First-principles data

HISS gives Ta-site W (WTa) in cubic K4NbO12Ta3 (Im-3m, cubic) (1 in 6) a calculated widest band gap in the vicinity of the Fermi level of 3.385 eV and a calculated E_LUMO − E_HOMO of 0.000 eV. GGA-PBEsol gives a neutral Cr-on-Y antisite defect (CrY) in monoclinic CrMnO6Y2 (P2_1/c, monoclinic) (40-atom cell) (remark: not the ground state) a net spin magnetic moment per cell of 31 μB and a maximum spin magnetic moment on a single atom of 3.334 μB. LDA+U gives a sheet of NpO2F2 (R-3m) (3 layers) a total magnetic moment per atom of 0.2 μ_B/atom. HSE06 predicts that monoclinic Rb2S3Si (C2/m, monoclinic) has a lattice parameter along the a axis of 13.50 Å, a b-axis lattice constant of 6.927 Å and a c-axis length of 9.734 Å. r²SCAN gives a neutral Au-on-In antisite defect (AuIn) in monoclinic Au7CuIn2Sb2 (C2/m, monoclinic) (24-atom cell, from the pure elements) a formation energy of 1.0 eV. r²SCAN gives a (100)-oriented surface of orthorhombic BaSr2Zn4 (Immm, orthorhombic) (4.4 Å film) an electronic DOS in a window of about ±0.2 eV centered on the Fermi energy of 0.967 states/eV per atom. HSE06 gives Al-site Ge (GeAl) in hexagonal AlGaLa (P6_3/mmc, hexagonal) (1 in 8) an electronic DOS in a window of about ±0.4 eV centered on the Fermi energy of 0.413 states/eV per atom. WC gives a (100)-oriented surface of tetragonal MgNiSi (P4/nmm, tetragonal) (9.6 Å film) a specific surface energy of 1.5 J/m2. HSE06 gives a neutral Zn-on-Cd antisite defect (ZnCd) in rhombohedral CdS5SeZn5 (R3, rhombohedral) (48-atom cell) a calculated widest band gap in the vicinity of the Fermi level of 2.927 eV and a calculated E_LUMO − E_HOMO of 2.927 eV. PET-OMat-S+D3(BJ) (machine-learned potential) predicts that the (010) surface of LiSeAsS (Cm) (5.3 Å film) has a specific surface energy of 0.4 J/m2. HSE06 gives Pt-site Zn (ZnPt) in hexagonal Al2IrMg4Pt (P-6m2, hexagonal) (1 in 4) (remark: doubtful) an electronic DOS in a window of about ±0.4 eV centered on the Fermi energy of 0.277 states/eV per atom. HSE06 predicts that a neutral Pt vacancy (VPt) in cubic IrPtSi (F-43m, cubic) (48-atom cell, from the pure elements) (remark: doubtful: it includes the strain energy of another functional's geometry) has a formation energy of 3.3 eV. HSE06 predicts that Ge-site Ga (GaGe) (next to 2 Ge and 2 Si) in monoclinic Ge3Si7Sn2 (Cm, monoclinic) (1 in 9) (remark: doubtful: it includes the strain energy of another functional's geometry) has an energy of substitution of 0.5 eV. HISS predicts that a two-dimensional structure of monoclinic MoTe8Ti2Zr (P2/m, monoclinic) (2 layers) (remark: not the ground state) has a maximum spin magnetic moment on a single atom of 2.355 μB. GGA-PBEsol gives the (110) surface of Zr2CrZn (P4/mmm) (4.6 Å film) a work function Φ of 4.0 eV. HSE06 predicts that Ta-site Zr (ZrTa) in rhombohedral Mo6Ta (R-3, rhombohedral) (1 in 5) has an energy of substitution of 0.7 eV.